{"formula": "decomposition of surface-bound MoO2Cl2 to surface-bound MoO2Cl and Cl on Mo(110) with 3.6 coadsorbed CH3 per nm²", "case": "simulation cell of 1.12 nm² in the surface plane", "xc": "RPBE//rev-vdW-DF2", "forward activation barrier from the adsorbed reactant [eV]": 0.44, "apparent activation barrier, referenced to the gas-phase reactant [eV]": -2.01, "transition-state energy relative to that on the clean surface, both referenced to the gas phase [eV]": 0.39}
{"formula": "reaction Mo(cyclo[CCHCHCHCHCH])* → Mo* + cyclo[CCHCHCHCHCH]* on Si-terminated hexagonal MoSi2(10-11)", "xc": "rev-vdW-DF2", "remark": "this method missed its lab check; the saddle has no imaginary mode on a rigid slab", "forward activation barrier from the adsorbed reactant [eV]": 1.83}
{"formula": "carbon-depositing step CH3C* → CH3* + C* on mixed cobalt/silicon-terminated CoSi(100)", "xc": "rev-vdW-DF2", "remark": "this method missed its lab check", "forward activation barrier from the adsorbed reactant [eV]": 2.12}
{"formula": "elementary step CH3CCH* → CH3CC* + H* at the Al/Co-terminated (110) surface of CoAl", "xc": "r²SCAN+rVV10//rev-vdW-DF2", "remark": "the same calculation in rev-vdW-DF2 missed its lab check; the slab's lower magnetic state isn't used", "forward activation barrier from the adsorbed reactant [eV]": 1.08, "apparent activation barrier, referenced to the gas-phase reactant [eV]": -2.24}
{"formula": "dissociation of adsorbed Ta(HBr)NBr3 to adsorbed TaNBr3 and HBr on N-terminated ε-TaN(10-11)", "xc": "RPBE//rev-vdW-DF2", "remark": "the saddle has no imaginary mode on a rigid slab", "forward activation barrier from the adsorbed reactant [eV]": 0.41}
{"formula": "reaction Mo(N(CH3)2)2(NH)* → Mo(N(CH3)2)(NH)* + N(CH3)2* on Mo/N-terminated β-Mo2N(001)", "xc": "rev-vdW-DF2", "remark": "this method missed its lab check; only an estimate, as no saddle converged", "forward activation barrier from the adsorbed reactant [eV]": 0.51}
{"formula": "elementary step CH3C(O)CHC(CH2)O* → CH3C(O)CHCCH2* + O* at the Al/Sc-terminated (111) surface of Al3Sc", "xc": "r²SCAN+rVV10//rev-vdW-DF2", "remark": "the same calculation in rev-vdW-DF2 missed its lab check", "forward activation barrier from the adsorbed reactant [eV]": 0.44}
{"formula": "reaction Rh(EtCp)* → Rh* + (EtCp)* on Rh(211)", "xc": "rev-vdW-DF2", "remark": "this method missed its lab check; an earlier saddle may be higher", "forward activation barrier from the adsorbed reactant [eV]": 0.59}
{"formula": "reaction Ru(dmbd)(CO)3* → Ru(CH3C(CH)C(CH2)CH3)(CO)3* + H* on Ru(0001) precovered with 5.0 O per nm²", "case": "1.59 nm² cell, dmbd: 2,3-dimethylbutadiene", "xc": "r²SCAN+rVV10//rev-vdW-DF2", "remark": "the same calculation in rev-vdW-DF2 missed its lab check on clean surfaces' barriers", "forward activation barrier from the adsorbed reactant [eV]": 0.95, "apparent activation barrier, referenced to the gas-phase reactant [eV]": -2.56}
{"formula": "the reaction Al(N(CH3)2)I2* → Al(N(CH3)2)I* + I* on Al-terminated γ-TiAl(110)", "xc": "r²SCAN+rVV10//rev-vdW-DF2", "remark": "the same calculation in rev-vdW-DF2 missed its lab check; the slab's lower magnetic state isn't used", "forward activation barrier from the adsorbed reactant [eV]": 0.07, "apparent activation barrier, referenced to the gas-phase reactant [eV]": -2.69}
{"formula": "H–P bond scission of PH* to H* + P* over the Al/Ir termination of IrAl(110)", "xc": "r²SCAN+rVV10//rev-vdW-DF2", "remark": "the same calculation in rev-vdW-DF2 missed its lab check; the saddle is mainly another motion than the bond's breaking", "forward activation barrier from the adsorbed reactant [eV]": 0.55}
{"formula": "NH2N* dissociation to NHN* + H* at the (111) surface of nickel", "xc": "optB88-vdW//rev-vdW-DF2", "remark": "the same calculation in rev-vdW-DF2 missed its lab check", "forward activation barrier from the adsorbed reactant [eV]": 1.25}
{"formula": "elementary step SiH2Cl2* → SiH2Cl* + Cl* over the silicon-terminated (021) facet of C49-phase TiSi2 (axis convention a < c < b)", "xc": "optB88-vdW//rev-vdW-DF2", "remark": "the same calculation in rev-vdW-DF2 missed its lab check; DFT didn't follow the whole path", "forward activation barrier from the adsorbed reactant [eV]": 0.47, "apparent activation barrier, referenced to the gas-phase reactant [eV]": 0.05}
{"formula": "elementary reaction chain-C6* → CCCC* + C2* on RhAl(110) (Al/Rh termination)", "case": "chain-C6: a chain of bare carbon atoms", "xc": "RPBE//rev-vdW-DF2", "forward activation barrier from the adsorbed reactant [eV]": 1.87}
{"formula": "CHOH* → COH* + H* step on the Si-terminated PtSi(011) slab (axes b < a < c)", "xc": "RPBE//rev-vdW-DF2", "forward activation barrier from the adsorbed reactant [eV]": 1.61}
{"formula": "the reaction AlH3F* → AlH3* + F* on Al-terminated Al3Ta(110)", "xc": "rev-vdW-DF2", "remark": "this method missed its lab check; only an estimate, as no saddle converged", "forward activation barrier from the adsorbed reactant [eV]": 0.21}